Calculated properties

fluorinated monoclinic HfO2(-111), with 18.3 F per nm², reaction Hf* + 4 F* + 4 CH3SH(g) → Hf vacancy + Hf(SCH3)4(g) + 4 HF(g) at a top Hf atom (originally bonded to 6 F; already out on the surface, 6.3 Å from its lattice site), in a rebuilt form of the surface, 1.31 nm² cell by r2SCAN+rVV10 (remark: this method missed its lab check on which materials etch; the surface has many rebuilt forms, and lower ones may exist; the surface is metastable, as it has a lower form) → energy of the overall reaction per atom removed 6.21 eV
cubic elemental silicon (Fd-3m, no. 227), undissociated screw dislocation with interstitial Ge at its core,, Burgers vector 1/2⟨110⟩, line along ⟨110⟩, core structure: glide set, reconstructed with a double period, one defect per 15.4 Å of line by r2SCAN (remark: this method missed its lab check) → binding energy to the dislocation (positive = attractive) for a mid-gap Fermi level, charge state 0 at the core and +2 in the bulk 2.78 eV, E<sub>b</sub> to the dislocation (q = 0, E<sub>b</sub> > 0 attractive) 2.84 eV, E<sub>b</sub> to the dislocation (q = -1, E<sub>b</sub> > 0 attractive) 3.13 eV
vacant O site near the interface of La-doped HfO<sub>2</sub>/SiO<sub>2</sub> on Si(001), 4.8 Å into the amorphous HfO2 from interface 2, the first interface of SiO2 with HfO2, total charge 0, reaction: the O vacancy + H2 → 2 H on its cations by r2SCAN (remark: one path at one site in one model; not checked against measurements) → ΔE<sub>TS</sub> vs. neutral site + H<sub>2</sub>(g) 0.26 eV, final-state energy on the reaction path, measured from the unreacted neutral site and isolated H<sub>2</sub> -2.04 eV
2H-WS2 (P63/mmc) with I on 6.25% of the S sites (2.3×10²¹ cm⁻³), bulk layered crystal, periodic array of neutral dopants, at the undoped r2SCAN+rVV10 lattice, no spin-orbit coupling by TASK on r2SCAN+rVV10 geometries (remark: not checked against measurements; one dopant per cell can't show mixed charge states) → free-electron density normalized to the dopant density (n/N<sub>dop</sub>) 1